First-principles data

## BeZnS2 in Pmn21
r2SCAN results
formation energy per atom: -1.10 eV/atom

## Ta2ZrN3 in Ima2
revTPSS results
remark: doubtful: it includes the strain energy of another functional's geometry
formation energy per atom: -1.35 eV/atom